First-principles data

We ran r2SCAN on AlAgZr(10-10) surface (P-62m) (17.6 Å film) and found that its surface formation energy is 1.88 J m⁻².

We ran HSE06 on ZnPd3Mg2(110) surface (P4/mmm) (6.3 Å film) (remark: doubtful: it includes the strain energy of another functional's geometry) and found that its surface formation energy is 1.21 J m⁻².

We ran r²SCAN+SOC on the (110) surface of PtGe2 (Pnnm) (4.2 Å film) (remark: doubtful: it includes the strain energy of another functional's geometry) and found that its surface formation energy is 1.04 J m⁻².

When Cs2AsF5(100) surface (I4mm) (13.2 Å film) is calculated with SevenNet-0+D3(BJ) (machine-learned potential), the surface formation energy is 0.27 J m⁻².

We ran r²SCAN+rVV10 on AuNb2(100) surface (P4/nmm) (5.0 Å film) and found that its surface formation energy is 2.45 J m⁻².

When ZnAgTe2(110) surface (I-42d) (8.8 Å film) is calculated with HSE06 (remark: doubtful: it includes the strain energy of another functional's geometry), the surface formation energy is 0.25 J m⁻².

When AlV5(100) surface (Cmmm) (8.6 Å film) is calculated with LDA (remark: doubtful: it includes the strain energy of another functional's geometry), the surface formation energy is 2.64 J m⁻².

When PtFe3(0001) surface (P6_3/mmc) (6.4 Å film) is calculated with r2SCAN, the surface formation energy is 2.02 J m⁻².

When MoV(110) surface (P4/nmm) (10.8 Å film) is calculated with HSE06 (remark: doubtful: it includes the strain energy of another functional's geometry), the surface formation energy is 3.03 J m⁻².

When FeTaTi2(110) surface (P4/mmm) (12.6 Å film) is calculated with r²SCAN+rVV10, the surface formation energy is 2.60 J m⁻².

We ran HSE06 on Sc2SbBi(010) surface (Pbcm) (10.8 Å film) (remark: doubtful: it includes the strain energy of another functional's geometry) and found that its surface formation energy is 0.88 J m⁻².

When Ti2WHfO8(010) surface (Cmmm) (10.0 Å film) is calculated with PBEsol, the surface formation energy is 0.66 J m⁻².

When TaTi2Si2(100) surface (P4/mbm) (10.0 Å film) is calculated with MS1 (remark: doubtful: it includes the strain energy of another functional's geometry), the surface formation energy is 2.77 J m⁻².

When the (110) surface of FeRh2Al3 (P4/mmm) (4.1 Å film) is calculated with r2SCAN (remark: doubtful: it includes the strain energy of another functional's geometry), the surface formation energy is 1.93 J m⁻².

We ran TM on In6Mg2Sr(100) surface (Immm) (8.9 Å film) (remark: doubtful: it includes the strain energy of another functional's geometry) and found that its surface formation energy is 0.76 J m⁻².

When the (10-10) surface of CoPt2 (P-62m) (6.3 Å film) is calculated with MEAM (force field), the surface formation energy is 1.85 J m⁻².

When Al2PSb(110) surface (I-42d) (4.1 Å film) is calculated with BEEF-vdW (remark: doubtful: it includes the strain energy of another functional's geometry), the surface formation energy is 0.60 J m⁻².

We ran r2SCAN on NiIrSrSb2(100) surface (P4/nmm) (6.8 Å film) and found that its surface formation energy is 0.86 J m⁻².

When Bi2Rh2Y(010) surface (Pmmn) (9.5 Å film) is calculated with HSE06 (remark: doubtful: it includes the strain energy of another functional's geometry), the surface formation energy is 0.78 J m⁻².

When PdRh2La2(101) surface (P4/mbm) (3.4 Å film) is calculated with optB88-vdW (remark: doubtful: it includes the strain energy of another functional's geometry), the surface formation energy is 1.25 J m⁻².

When Sn5AuP4(100) surface (I4/mmm) (7.8 Å film) is calculated with r2SCAN, the surface formation energy is 0.50 J m⁻².

We ran LDA on TiHfGe(001) surface (I4/mmm) (7.4 Å film) (remark: doubtful: it includes the strain energy of another functional's geometry) and found that its surface formation energy is 1.99 J m⁻².

When cesium tetrabromogallate(100) surface (Pnma) (12.2 Å film) is calculated with r²SCAN+D4 (remark: doubtful: it includes the strain energy of another functional's geometry), the surface formation energy is 0.13 J m⁻².

We ran HSE06 on IrV9(100) surface (C2/m) (18.0 Å film) (remark: doubtful: it includes the strain energy of another functional's geometry) and found that its surface formation energy is 3.50 J m⁻².

When PtCaSi(001) surface (P2_13) (12.6 Å film) is calculated with r2SCAN, the surface formation energy is 1.38 J m⁻².

When Co2RhSc3Ge3(010) surface (Amm2) (22.1 Å film) is calculated with HSE06 (remark: doubtful: it includes the strain energy of another functional's geometry), the surface formation energy is 2.20 J m⁻².

We ran HSEsol on Sn2Al3FeY3(10-10) surface (P-62m) (6.2 Å film) (remark: doubtful: it includes the strain energy of another functional's geometry) and found that its surface formation energy is 1.32 J m⁻².

We ran PBEsol on Sn2Al3RhY3(10-10) surface (P-62m) (12.4 Å film) and found that its surface formation energy is 1.17 J m⁻².

We ran AM05 on Mo5W4Nb(110) surface (P4/mmm) (8.9 Å film) (remark: doubtful: it includes the strain energy of another functional's geometry) and found that its surface formation energy is 3.39 J m⁻².

We ran PBEsol on AgPdSc(110) surface (I4mm) (9.7 Å film) and found that its surface formation energy is 1.27 J m⁻².

When the (100) surface of U2Co2In (P4/mbm) (7.3 Å film) is calculated with MACE-MPA-0 (machine-learned potential), the surface formation energy is 1.61 J m⁻².

When MoW2Ta2(0001) surface (R-3m) (13.7 Å film) is calculated with EAM (force field), the surface formation energy is 2.99 J m⁻².